Compound, Theory, Remark, Result
monolayer arsenene on NbSe2, r²SCAN+rVV10 with HSE06 band edges, "this method failed a lab check: a barrier's change between two contacts, against spectra", φ_Bn 1.65 eV; φ_Bp 0.457 eV
titanium trialuminide (112)/4H silicon carbide (112̄0) interface, r²SCAN+rVV10 with HSE06 band edges, this method failed a lab check: a barrier's change between two metals on one substrate, φ_Bn 1.64 eV; φ_Bp 1.50 eV
aluminum (100)/tetragonal germanium dioxide (100) interface, r²SCAN+rVV10 with HSE06 band edges, this method failed a lab check: a barrier's change between two metals on one substrate, φ_Bn -0.118 eV; φ_Bp 3.87 eV
interface between amorphous barium oxide and gallium nitride, r²SCAN with hybrid band edges, a learned potential made the glass; this method failed a lab check: barrier for electrons, "conduction band offset (CBO, barrier for electrons) 0.654 eV"
Ag₃Sn (100)/calcium metaniobate (100) interface, r²SCAN+rVV10 with HSE06 band edges, this method failed a lab check: a barrier's change between two metals on one substrate, φ_Bn 2.01 eV; φ_Bp 3.27 eV
ML platinum ditelluride on a rhodium (111) electrode, r²SCAN+rVV10 with HSE06 band edges, "the sheet didn't stay whole; this method failed a lab check: a barrier's change between two contacts, against spectra", φ_Bn 1.06 eV; φ_Bp -0.411 eV
"gold (100)/zinc thiogallate (100) interface, coincidence cell 2", r²SCAN+rVV10 with HSE06 band edges, this method failed a lab check: a barrier's change between two metals on one substrate, φ_Bn 1.81 eV; φ_Bp 1.76 eV
rhodium (100)/barium oxide (100) interface, r²SCAN+rVV10 with HSE06 band edges, this method failed a lab check: a barrier's change between two metals on one substrate, φ_Bn 0.808 eV; φ_Bp 2.42 eV